Computed values

At the r²SCAN+rVV10 level, Th3As4 (space group I-43d) shows an elongation of the Wulff shape of 1, a particle flatness (Wulff model) of 1, a mean specific surface energy of the Wulff polyhedron of 1.38 J m-2, a 5 nm particle formation energy of -1.303 eV atom⁻¹ and a sphericity of the Wulff shape of 0.98.
According to r²SCAN+rVV10, the (201) surface of Au2GeTe2S (space group Cmc21) has a surface energy per unit area of 0.27 J m-2.
At the DFT-HSE06 level, Ca(NH2)2 (space group P21/c) shows a calculated Eg of 4.23 eV.
According to DFT-r2SCAN, the manganese rhodium germanide MnRhGe (space group Pnma) has a shear modulus of 55 GPa and a Young's modulus (Y) of 146 GPa.